Compound  Space group  System  Method  Remark  Result
CoPdSi₂  P2₁, No. 4  -  DFT-LDA  -  volume 11.9 Å³ per atom
NbTiN₂  P3m1, No. 156  -  PET-OMat-S (machine-learned potential)  -  shear modulus (Hill average) 37.06 GPa; Young's modulus (Hill average) 105.0 GPa; elastic constant C11 235.9 GPa; elastic constant C12 175.3 GPa; elastic constant C13 191.9 GPa; elastic constant C33 330.2 GPa
PdPt₃Ge₄  Pm, No. 6  -  PET-OMat-S (machine-learned potential)  -  shear modulus (Hill average) 45.64 GPa; Young's modulus (Hill average) 123.3 GPa; Poisson's ratio (Hill average) 0.350; longitudinal speed of sound in a polycrystal 4.042 km/s; transverse speed of sound in a polycrystal 1.939 km/s; elastic Debye temperature 253.5 K
hcp Ag  P6₃/mmc, No. 194  -  DFT (PBEsol)  -  lowest optical phonon at the zone centre (negative if imaginary) 68.96 cm⁻¹
InB₂P₂As  I-4m2, No. 119  -  PET-OMat-S (machine-learned potential)  -  lowest optical phonon at the zone centre (negative if imaginary) 100.1 cm⁻¹
Mg₃Ag  P6₃/mmc, No. 194  -  DFT (PBE)  doubtful: the k-mesh, or the interpolation on it, may be too coarse  density of states at the Fermi level 0.278 states/eV per atom
TaNbO₅  Pmn2₁, No. 31  -  DFT (PBEsol)  -  volume 13.8 Å³ per atom
LaYTa₂O₈  P2, No. 3  +1% uniaxial strain along [010]  DFT (PBE)  -  lattice constant a 5.231 Å; lattice constant b 5.727 Å; lattice constant c 5.413 Å; density 7.396 g/cm³; mean distance to the nearest neighbour 2.005 Å; shortest distance from La to its first shell of neighbours 2.397 Å
ordered HgS₀.₂Se₀.₈  R3m, No. 160  -  DFT-LDA  -  volume 27.5 Å³ per atom
InB₅N₆  R32, No. 155  -  PBE+D3(BJ)  -  calculated band gap 3.10 eV
Tb₂PrNi₃  Pnma, No. 62  -  DFT (PBE)  -  lattice constant a 21.38 Å; lattice constant b 4.241 Å; lattice constant c 5.506 Å
CuAu-ordered GaAlAs2  P-4m2  -  DFT-LDA  -  volume 22.3 Å³ per atom
SrAgCrF₇  C2, No. 5  -  PBE+U  -  net magnetic moment 0.30 μB per atom
NbWSe₂Te₂  P3m1, No. 156  -  r2SCAN+rVV10  doubtful: it includes the strain energy of another functional's geometry  formation energy -0.50 eV per atom
CrF₂  P2₁/c, No. 14  -1.2% biaxial strain in the (100) plane  CHGNet 0.3.0+D3(BJ) (machine-learned potential)  without LO-TO splitting  highest zone-center phonon frequency 351 cm⁻¹
Mg2CdHgTe4  Cm  -  DFT (PBEsol)  -  hole mass (harmonic mean over directions) 0.242 m_e